Q: What does r2SCAN+rVV10 give for BaSrErSbO₆ (#8)?
A: The formation energy per atom is -3.03 eV per atom.

Q: What does r2SCANh give for ScInO₃ (#161)?
A: The formation energy per atom is -2.83 eV per atom.

Task: estimate the r2SCAN meta-GGA result for HfTi₅Sb₂ (#115).
Answer: formation energy per atom -0.40 eV per atom

Q: What does r2SCAN+rVV10 give for 3R-gallium selenide?
A: The formation energy per atom is -0.68 eV per atom.
As measured, GaSe (phase not stated) has a formation enthalpy of -0.759 eV/atom (298 K, combustion calorimetry).

Q: What does r2SCAN meta-GGA give for Cd5OS4 (I-4m2)?
A: The formation energy per atom is -0.85 eV per atom.

Q: What does r2SCAN+U give for LiMnCrO₄ (#91)?
A: The formation energy per atom is -2.24 eV per atom.

Task: estimate the r2SCAN meta-GGA result for SiP₃H (#146).
Answer: formation energy per atom 0.02 eV per atom

Q: What does r2SCAN meta-GGA give for Ga3SiAs3 (R3)?
A: The formation energy per atom is -0.35 eV per atom.

Task: estimate the r2SCAN+rVV10 result for In₃AlGeSiAs₄ (#8).
Answer: formation energy per atom -0.29 eV per atom

Q: What does r2SCAN meta-GGA give for Mn7Ni4Al5 (P4mm)?
A: The formation energy per atom is -0.37 eV per atom.

Task: estimate the r2SCAN meta-GGA result for ScNb₂C₂N (#139).
Answer: formation energy per atom -1.12 eV per atom

Task: estimate the optB86b-vdW result for AuInBiAs (P-3m1).
Answer: formation energy per atom 0.22 eV per atom

Task: estimate the r2SCAN meta-GGA result for YTiSbO6 (P312).
Answer: formation energy per atom -2.84 eV per atom

Task: estimate the r2SCAN meta-GGA result for silicon phosphide (#84).
Answer: formation energy per atom -0.16 eV per atom
Experimentally, SiP (Cmc21) has a formation enthalpy of -62 kJ/mol (298 K, relative to white phosphorus).

Q: What does r2SCAN meta-GGA give for Sr₂CdIrO₆ (#14)?
A: The formation energy per atom is -1.93 eV per atom.

Q: What does r2SCAN meta-GGA give for YSc₆Se₈ (#186)?
A: The formation energy per atom is -1.93 eV per atom.